- freestanding Hf0.5Zr0.5O2 membrane with (112) faces and 8 cation layers, derived from the tetragonal P42/nmc polymorph, indexed on a 3.6 × 3.6 × 5.2 Å cell, Hf and Zr in alternate planes, with 1 HCl taken up on each face per 37 Å² cell: r2SCAN+rVV10 (remark: not checked against measurements; it may have no barrier to the lower form; sensitive to the arrangement of H; only metastable) mean bond length of Cl bound to 1 cation (at the face with the higher vacuum level) 2.40 Å, mean Bader charge of Cl bound to 1 cation (at the face with the higher vacuum level) -0.65 e, avg. O bond length (O CN = 3, higher-E_vac side) 2.09 Å, average Bader charge of O bonded to 3 cations at the surface with the higher vacuum level -1.30 e, average bond length of 1-fold cation-coordinated OH at the termination with the higher vacuum level 1.92 Å, mean q_Bader of OH bound to 1 cation (face with higher E_vac) -0.61 e
- a free-standing (100) film of 6 cation layers cut from rutile (P42/mnm) TiO2, 2×2 cell, with 1 × (O replaced by 2 Cl) on each face per 54 Å² cell: r2SCAN+rVV10 (remark: not checked against measurements) ⟨d(Cl–cation)⟩ for surface Cl bound to 1 cation 2.22 Å, Bader charge averaged over surface Cl atoms with 1 cation–Cl bond -0.53 e, mean surface M–(μ_2-Cl) bond distance 2.42 Å, mean Bader charge of 2-coordinate chlorine at the surface -0.60 e, mean surface M–(μ_2-O) bond distance 1.82 Å, mean Bader charge of 2-coordinate oxygen at the surface -1.03 e